Calculated properties

| crystal | symmetry | theory | refractive index n (λ → ∞) | optical dielectric constant | real refractive index (589 nm) | Δn(λ → ∞) | birefringence (λ = 589 nm) | direct absorption edge (α = 1 μm⁻¹) [eV] |
|---|---|---|---|---|---|---|---|---|
| monoclinic Sr<sub>2</sub>ZnAsN | #11 | r2SCAN shifted to the HSE06 gap | 2.74 | 7.49 | 3.24 | 0.388 | 0.694 | 1.80 |